DFT results

With DFT-PBEsol, we obtain for BAlN2 (P-6m2) a D_calc of 3.203 g/cm^3, a mean nearest-neighbour distance of 1.705 Å, a unit-cell parameter a of 2.954 Å and a mean bond length between the B site and its 3 nearest neighbours of 1.705 Å.

Calculations on wurtzite aluminium phosphide with DFT-r2SCAN yield a D_calc of 2.348 g/cm^3, a mean nearest-neighbour distance of 2.367 Å, a unit-cell parameter a of 3.862 Å, a unit-cell edge length c of 6.346 Å and a mean bond length between the P site and its 4 nearest neighbours of 2.370 Å. In the lab, AlP (cubic, F-43m) shows a density of 2.4 g/cm³ (300 K).